According to HSE06, Sc<sub>6</sub>Fe<sub>3</sub>Zn<sub>3</sub>BC<sub>2</sub> (space group C2/m) has a calculated energy band gap of 0.0 eV. At the PBEsol level, a neutral iron-site vacancy (site 5 of 7) in intermetallic MnFe<sub>11</sub>Pt<sub>2</sub>Pd<sub>2</sub> (space group Amm2) (cell size N<sub>atoms</sub> = 32) shows a DOS near E<sub>F</sub> (about ±0.4 eV) of 1.122 states/eV per atom, a spin polarization near the Fermi level of -28.15 %, a net spin magnetisation per cell of 64.91 Bohr magnetons and a largest on-site spin moment of 3.345 Bohr magnetons. At the HSEsol level, the Hf<sub>2</sub>Ti<sub>3</sub>CN<sub>4</sub> (110) surface (space group I4mm) (8.7 Å thick film) (remark: doubtful: it includes the strain energy of another functional's geometry) shows a surface formation energy of 1.6 J/m². According to HSE06, neutral magnesium on the nickel site (site 4 of 4) in intermetallic MgZr<sub>3</sub>Ni<sub>8</sub> (space group Cm) (cell size N<sub>atoms</sub> = 36) has a DOS near E<sub>F</sub> (about ±0.4 eV) of 0.512 states/eV per atom. At the HSE06 level, the hafnium titanium molybdenum nitride Hf<sub>2</sub>TiMoN<sub>2</sub> (space group Amm2) (remark: doubtful: it includes the strain energy of another functional's geometry) shows a ΔE<sub>f</sub> of -1.1 eV per atom. At the PBEsol level, intermetallic Mg<sub>3</sub>LaAl<sub>8</sub> (space group P3m1) shows a ΔE<sub>f</sub> of -0.1 eV per atom. According to sX-LDA, the (001) surface of Rb2MoO2S2 (space group C2/c) (12.7 Å film) has an E<sub>vac</sub> − E<sub>CBM</sub> of 3.3 eV. At the r2SCAN+rVV10 level, a neutral Cu interstitial in CuI2O6 (space group P21/m) (36-atom cell, from the pure elements) shows an energy of formation of 0.8 eV.